According to HSE06, with the vacuum from r2SCAN+rVV10, the (100) surface of GaSbO4 (I41md) has a HSE06 depth of the valence band maximum below the vacuum level of 9.13 eV and an electron affinity χ calculated with HSE06 of 6.22 eV.
At the vdW-DF3-opt2 level, trigonal Th3O2N2F2 (P-3m1) shows a theoretical density of 9.39 g/cc and a decomposition energy (negative if stable) of 116 meV per atom.
At the GGA-PBE level, Heusler SnZrCo2 shows a magnetization M of 0.50 μB/atom. Measurements on it find a saturation moment per atom of 0.378 μB (at 4.2 or 5 K).
According to r²SCAN, Pt2IrGa (P4/nmm) has a V/N of 14.7 Å^3/atom.